[PET-MAD, by classical dynamics] PbY2O2 (lead yttrium oxide) in #139, temperature: 1200: average coefficient of linear thermal expansion between 300 K and 1200 K from MD simulations using a universal machine-learning potential = 12.9 10⁻⁶/K